First-principles data

We ran PET-MAD-S 1.6 (machine-learned potential) on IrLaGe (P2_13) and found that its lowest zone-centre optic mode frequency (negative when imaginary) is 32.20 cm⁻¹.
When a HfFr4Te4(110) slab (I-42m) (10.9 Å slab) is calculated with MS0, the ionisation energy is 4.02 eV.
We ran HSE06 on a Sc4C2SbTe(11-20) slab (P-6m2) (5.2 Å slab) and found that its DOS near E_F (about ±0.2 eV) is 0.265 states/eV per atom.
We ran r²SCAN on a CuWTi2(110) slab (P4/mmm) (8.9 Å slab) and found that its surface energy per unit area is 2.33 J/m².